DFT results

m-hafnia, Si-C pair (SiHf–CO), 4-fold Hf-coordinated O site, mean distance 2.20 Å, total magnetic moment 0 μB for q = +2 and 1 μB for q = +1, metastable configuration for q = +2 | HISS (remark: it has rearranged away from the named sites; one charge is never the lowest (negative U); the host also self-traps holes; such barriers missed their lab check, and real ones can be far lower) | classical hole-capture energy barrier from the crossing of the configuration-coordinate curves, initial charge +1 0.47 eV | Marcus hole-capture barrier, q = +1 0.44 eV
wurtzite GaN (space group P63mc), Sc on Ga's site next to interstitial N, net spin 2 μB at charge +1 and 1 μB at charge 0 | HSE06 (remark: from an extrapolated curve; such barriers missed their lab check, and real ones can be far lower) | classical barrier for electron capture at charge state +1 (configuration-coordinate diagram) 0.06 eV | classical hole-capture energy barrier from the crossing of the configuration-coordinate curves, initial charge 0 0.06 eV
beta-Ga2O3 (space group C2/m), interstitial H next to interstitial O, net spin 1 μB at charge +2 and 0 μB at charge +1 | DD-r²SCAN (remark: the pair isn't bound at some charges; such barriers missed their lab check, and real ones can be far lower) | classical barrier for electron capture at charge state +2 (configuration-coordinate diagram) 0.66 eV | Marcus electron-capture barrier, q = +2 0.77 eV
indium phosphide, antisite In on the P sublattice (InP), N↑ − N↓ equivalent to 1 μB at q = -1 and 0 μB at q = -2 | DD-r²SCAN (remark: such barriers missed their lab check, and real ones can be far lower) | classical barrier for electron capture at charge state -1 (configuration-coordinate diagram) 0.01 eV | Marcus electron-capture barrier, q = -1 0.01 eV | Marcus hole-capture barrier, q = -2 1.22 eV
corundum (aluminum oxide), substitutional Na on the Al site (NaAl), N↑ − N↓ equivalent to 1 μB at q = -1 and 0 μB at q = -2 | HSE06 (remark: the carrier changes its orbital on the way; from an extrapolated curve; such barriers missed their lab check, and real ones can be far lower) | classical hole-capture energy barrier from the crossing of the configuration-coordinate curves, initial charge -2 0.04 eV
cubic yttrium oxide, manganese replacing yttrium, yttrium site having 6 oxygen neighbours, mean distance 2.28 Å, excess of spin-up over spin-down worth 4 μB at charge 0 and 5 μB at charge -1 | r2SCAN (remark: the carrier changes its orbital on the way; such barriers missed their lab check, and real ones can be far lower) | classical barrier for electron capture at charge state 0 (configuration-coordinate diagram) 0.10 eV | Marcus electron-capture barrier, q = 0 0.09 eV
4H-silicon carbide (space group P63mc, No. 186), vacancy-B pair (VC–BC), C_k–C_k site pair, M(q = 0) = 1 μ_B, M(q = -1) = 0 μ_B | r2SCAN (remark: such barriers missed their lab check, and real ones can be far lower) | classical barrier for electron capture at charge state 0 (configuration-coordinate diagram) 0.03 eV | Marcus electron-capture barrier, q = 0 0.03 eV | Marcus hole-capture barrier, q = -1 0.42 eV
tetragonal STO (space group I4/mcm, No. 140), substitutional Pt on the Ti site (PtTi), N↑ − N↓ equivalent to 1 μB at q = +1 and 0 μB at q = 0 | DD-r²SCAN (remark: the carrier changes its orbital on the way; depends on the cell's size; may include a distortion of the host itself; such barriers missed their lab check, and real ones can be far lower) | classical barrier for electron capture at charge state +1 (configuration-coordinate diagram) 1.41 eV | Marcus electron-capture barrier, q = +1 1.46 eV | Marcus hole-capture barrier, q = 0 0.00 eV
quartz (silica) (space group P3221, No. 154), H-F pair (H_i–F_O), N↑ − N↓ equivalent to 1 μB at q = +1 and 0 μB at q = 0 | DD-r²SCAN (remark: one charge is never the lowest (negative U); one vibration describes it poorly; from an extrapolated curve; such barriers missed their lab check, and real ones can be far lower) | classical hole-capture energy barrier from the crossing of the configuration-coordinate curves, initial charge 0 0.06 eV
monoclinic zirconium dioxide (space group P21/c, No. 14), substitutional Pd on the Zr site (PdZr), N↑ − N↓ equivalent to 0 μB at q = -2 and 1 μB at q = -3 | HISS (remark: the host also self-traps holes; from an extrapolated curve; such barriers missed their lab check, and real ones can be far lower) | classical hole-capture energy barrier from the crossing of the configuration-coordinate curves, initial charge -3 2.09 eV
gallium arsenide, vacancy-O pair (VAs–OAs), total spin moment of 1 μB in the -1 charge state and 0 μB in the -2 charge state, with a metastable structure in the -1 charge state | HSE06 (remark: one charge is never the lowest (negative U); the same atoms are lower as another defect; one vibration describes it poorly; from an extrapolated curve; such barriers missed their lab check, and real ones can be far lower) | classical hole-capture energy barrier from the crossing of the configuration-coordinate curves, initial charge -2 2.36 eV
rutile (titanium dioxide), substitutional Cu on the Ti site (CuTi), N↑ − N↓ equivalent to 2 μB at q = -1 and 1 μB at q = -2 | HISS (remark: depends on the cell's size; from an extrapolated curve; such barriers missed their lab check, and real ones can be far lower) | classical barrier for electron capture at charge state -1 (configuration-coordinate diagram) 1.60 eV